Computed values

* NbSnS4 [P-3m1]: LDA (VWN) DOS near E_F (about ±0.4 eV) 0.312 states/eV per atom
* TaWS3Te [P3m1]: r2SCAN DOS near E_F (about ±0.4 eV) 0.402 states/eV per atom
* In2Ga2As3Sb [R3m]: PBE+D3(BJ) (remark: doubtful) DOS near E_F (about ±0.4 eV) 0.045 states/eV per atom
* Ti2AuCuSi4 [P-4m2], Hf substituting for Ti, 1 in 8: r2SCAN+SOC DOS near E_F (about ±0.4 eV) 0.410 states/eV per atom
* ordered Zr0.5Ti0.5H [Pmmm]: PBEsol DOS near E_F (about ±0.4 eV) 0.609 states/eV per atom
* RhCd2 [P4/mmm], at a (001) biaxial strain of -0.8%: r2SCAN+rVV10 DOS near E_F (about ±0.4 eV) 0.355 states/eV per atom
* CrWN2 [Pmm2]: r2SCAN DOS near E_F (about ±0.4 eV) 0.629 states/eV per atom
* ordered Sn0.5Ge0.5 [P3m1], neutral vacancy on the Ge sublattice (VGe) (next to 3 Ge and 1 Sn), 32-site supercell: rev-vdW-DF2 DOS near E_F (about ±0.4 eV) 0.283 states/eV per atom
* TiTa2Nb2N5 [C2/m], O substituting for N (next to 2 Nb, 3 Ta and 1 Ti), 20% O: r2SCAN DOS near E_F (about ±0.4 eV) 0.328 states/eV per atom
* MgLa6In [P1]: PW91 DOS near E_F (about ±0.4 eV) 1.318 states/eV per atom
* InGaNAs [P3m1]: PBEsol DOS near E_F (about ±0.4 eV) 0.295 states/eV per atom
* rutile vanadium dioxide: r2SCAN DOS near E_F (about ±0.4 eV) 0.468 states/eV per atom, electron spin polarization in an energy window around E_F 99.61 %, largest single-site spin moment (m_max) 0.902 Bohr magnetons
* Si2CGe [P-4m2], Al incorporated on the Si sublattice (AlSi) (next to 4 C), x_Al = 25%: WC DOS near E_F (about ±0.4 eV) 0.151 states/eV per atom
* AlCu [P4/mmm], neutral H interstitial (H_i), 32-site supercell: r2SCAN+rVV10 DOS near E_F (about ±0.4 eV) 0.278 states/eV per atom
* CuAl7 [P2/m], neutral Cu-on-Al antisite defect (CuAl) (site 5 of 5), 32-site supercell: r2SCAN DOS near E_F (about ±0.4 eV) 0.352 states/eV per atom
* CoNi3Si8 [Cmmm], Ru incorporated on the Ni sublattice (RuNi) (site 1 of 2), 1-in-6 replacement: r2SCAN DOS near E_F (about ±0.4 eV) 0.191 states/eV per atom